Calculations on the (111) surface of rock-salt HoSe in Fm-3m (ending in half a plane of Se over Ho) with DFT (r2SCAN) yield an outward relaxation of surface Se atoms relative to the slab center of -0.04 angstrom.

With r2SCAN with HSE06 band edges, we obtain for Cu_Zn in copper zinc silicon sulfide in No. 31 an acceptor level (0/-) above Ev of 0.14 eV and an acceptor level (0/-) below Ec of 2.53 eV.

With r2SCAN+rVV10, we obtain for ordered ZnTe0.5Se0.5 in No. 156 a nearest-neighbour Zn–Se distance of 2.44 angstrom and a nearest-neighbour Zn–Te distance of 2.59 angstrom.

With r2SCAN+rVV10 with HSE06 band edges, we obtain for Mn on Al's site in Al2SiTe in I-42d (remark: further charges may be stable) an emission linewidth at 300 K for electron capture by the 0 charge state of 0.26 eV.

With DFT (r2SCAN), we obtain for a neutral Ba vacancy in Ba5Ti2N6 in P-1 (site 2i at 0.04 0.22 0.05, Ba-rich) a formation energy of 4.02 eV.

Calculations on K_Ba in Ba3Hf2O7 in No. 139 (Wyckoff position 4e at (0, 0, 0.19)) with hybrid DFT (HSE06) (remark: further charges may be stable) yield a transition level (+/-) above Ev of 0.59 eV and a transition level (+/-) below Ec of 4.60 eV.

Calculations on V_Ac in actinium chloride in No. 176 (in the growth environment that most promotes this defect) with r2SCAN+rVV10 with HSE06 band edges (remark: further charges may be stable) yield a defect formation enthalpy with the Fermi energy at midgap of 1.69 eV.

Calculations on Nd_Te in MgTe2O5 in No. 60 with r2SCAN with HSE06 band edges (remark: further charges may be stable; 4f levels left out) yield an acceptor level (0/-) above Ev of 0.81 eV and an acceptor level (0/-) below Ec of 2.56 eV.